We ran optB88-vdW on rev-vdW-DF2 geometries on an ordered monolayer of the thiol C11H22S (R-SH → RS* + ½ H2, R = undec-10-enyl) on clean RuAl(110) surface (areal density 5.32 nm⁻², 2-molecule supercell) (remark: this kind of calculation missed its lab check; r2SCAN+rVV10's magnetism here may be an artefact; such changes were mostly too negative; noisy by about 0.05 eV) and found that its change in work function on coating is -1.05 eV.

We ran optB88-vdW on rev-vdW-DF2 geometries on an ordered monolayer of the alcohol C10H5F17O (R-OH → RO* + H*, R = 1H,1H,2H,2H-perfluorodecyl, H* on a surface anion) on bare GaN(10-10) (2.03 molecules per nm², 1 per cell) (remark: this kind of calculation missed its lab check; such changes were mostly too negative) and found that its change in work function on coating (the step in the vacuum level, with no band bending) is 0.03 eV.

When an ordered monolayer of the carboxylic acid C7HF5O2 (R-COOH → RCOO* + H*, R = pentafluorophenyl, H* on a surface anion) on bare rutile SnO2(110) (areal density 3.11 nm⁻², 2-molecule supercell) is calculated with optB88-vdW on rev-vdW-DF2 geometries (remark: this kind of calculation missed its lab check; sensitive to the slab's thickness; such changes were mostly too negative), the change in work function on coating (the step in the vacuum level, with no band bending) is -0.63 eV.

When an ordered monolayer of the carboxylic acid C13H26O2 (R-COOH → RCOO* + H*, R = dodecyl, H* on a surface anion) on bare tetragonal SrTiO3(001), SrO-ended (4.95 molecules per nm², 3 per cell) is calculated with optB88-vdW on rev-vdW-DF2 geometries (remark: this kind of calculation missed its lab check; such changes were mostly too negative; includes a rearrangement of the surface), the change in work function on coating (the step in the vacuum level, with no band bending) is 2.02 eV.

We ran optB88-vdW on rev-vdW-DF2 geometries on an ordered monolayer of the carboxylic acid C13H10O2 (R-COOH → RCOO* + H*, R = biphenyl-4-yl, H* on a surface anion) on bare rutile TiO2(110) (areal density 3.49 nm⁻², 2-molecule supercell) (remark: this kind of calculation missed its lab check; sensitive to the slab's thickness; such changes were mostly too negative) and found that its change in work function on coating (the step in the vacuum level, with no band bending) is -1.74 eV.

We ran BEEF-vdW on rev-vdW-DF2 geometries on an ordered monolayer of the amine C4H11N (R-NH2 → RNH2*, R = butyl) on adsorbate-free wurtzite-structure ZnO(10-10) (areal density 4.47 nm⁻², 3-molecule supercell) (remark: this kind of calculation missed its lab check; such changes were mostly too negative) and found that its change in work function on coating (the step in the vacuum level, with no band bending) is -2.57 eV.

We ran rev-vdW-DF2 on an ordered monolayer of the carboxylic acid C7H6O2 (R-COOH → RCOO* + ½ H2, R = phenyl) on (111) face of bare gold (areal density 3.92 nm⁻², 2-molecule supercell) (remark: this kind of calculation missed its lab check; such changes were mostly too negative; without the herringbone reconstruction) and found that its change in work function on coating is -1.03 eV.

When an ordered monolayer of the carboxylic acid C7H6O2 (R-COOH → RCOO* + ½ H2, R = phenyl) on (111) face of bare aluminum (areal density 3.63 nm⁻², 1-molecule supercell) is calculated with optB88-vdW on rev-vdW-DF2 geometries (remark: this kind of calculation missed its lab check; such changes were mostly too negative; noisy by about 0.05 eV; a thicker slab binds a little more weakly), the change in work function on coating is -1.57 eV.

We ran optB88-vdW on rev-vdW-DF2 geometries on an ordered monolayer of the sulfonic acid C18H38O3S (R-SO3H → RSO3* + H*, R = octadecyl, H* on a surface anion) on bare La2O3(0001) in its hexagonal polymorph (areal density 3.74 nm⁻², 2-molecule supercell) (remark: this kind of calculation missed its lab check; such changes were mostly too negative; includes a rearrangement of the surface) and found that its change in work function on coating (the step in the vacuum level, with no band bending) is -0.26 eV.

We ran rev-vdW-DF2 on an ordered monolayer of the thiol C12H26S (R-SH → RS* + ½ H2, R = dodecyl) on (0001) face of bare rhenium (areal density 3.81 nm⁻², 1-molecule supercell) (remark: this kind of calculation missed its lab check; such changes were mostly too negative) and found that its change in work function on coating is -1.74 eV.

We ran r2SCAN+rVV10 on rev-vdW-DF2 geometries on an ordered monolayer of the thiol C7H8S (R-SH → RS* + ½ H2, R = benzyl) on bare Ag(111) (4.63 molecules per nm², 2 per cell) (remark: this kind of calculation missed its lab check; without the metal adatoms that real thiolates bind; such changes were mostly too negative) and found that its change in work function on coating is -0.58 eV.

When an ordered monolayer of the phosphonic acid C12H27O3P (R-PO(OH)2 → RPO3H* + ½ H2, R = dodecyl) on clean NiAl(110) surface (areal density 4.33 nm⁻², 1-molecule supercell) is calculated with BEEF-vdW on rev-vdW-DF2 geometries (remark: this kind of calculation missed its lab check; such changes were mostly too negative), the change in work function on coating is -1.86 eV.

We ran optB88-vdW on rev-vdW-DF2 geometries on an ordered monolayer of the sulfonic acid C18H38O3S (R-SO3H → RSO3* + H*, R = octadecyl, H* on a surface anion) on bare MgO(100) (3.79 molecules per nm², 1 per cell) (remark: this kind of calculation missed its lab check; such changes were mostly too negative) and found that its change in work function on coating (the step in the vacuum level, with no band bending) is 0.85 eV.

We ran r2SCAN+rVV10 on rev-vdW-DF2 geometries on an ordered monolayer of the carboxylic acid C19H38O2 (R-COOH → RCOO* + ½ H2, R = octadecyl) on bare Pt(111) (4.28 molecules per nm², 2 per cell) (remark: this kind of calculation missed its lab check; such changes were mostly too negative) and found that its change in work function on coating is -2.01 eV.

When an ordered monolayer of the carboxylic acid C13H26O2 (R-COOH → RCOO* + ½ H2, R = dodecyl) on (0001) face of bare titanium (areal density 4.49 nm⁻², 1-molecule supercell) is calculated with BEEF-vdW on rev-vdW-DF2 geometries (remark: this kind of calculation missed its lab check; r2SCAN+rVV10's magnetism here may be an artefact; such changes were mostly too negative; a carboxylate has bent over, and binds through its carbon too; without spin, though the layer may be magnetic), the change in work function on coating is -1.30 eV.

We ran rev-vdW-DF2 on an ordered monolayer of the phosphonic acid C4H11O3P (R-PO(OH)2 → RPO3H* + H*, R = butyl, H* on a surface anion) on clean AlN(10-10) surface (areal density 4.32 nm⁻², 2-molecule supercell) (remark: this kind of calculation missed its lab check; such changes were mostly too negative; protons moved, so the layer isn't quite the equation's product; the molecules pull a cation off the surface, and may etch it) and found that its change in work function on coating (the step in the vacuum level, with no band bending) is -0.77 eV.